Calculated properties

Crystal & Symmetry & Case & Method & Computed lowest direct band-gap energy E$_{dir}$ [eV] \\
\hline
Cd2Mg3S3Se2 & Imm2 & +1.6% biaxial strain in the (010) plane & hybrid DFT (HSE06) & 2.848 \\
stillwellite-type lead borophosphate & - & P = 6 GPa & GLLB-SC & 7.714 \\
BaPb$_2$P$_2$O$_8$ & R3m & - & HSEsol & 5.013 \\
Ga7AlS8 & P3m1 & - & DFT (LDA) & 1.700 \\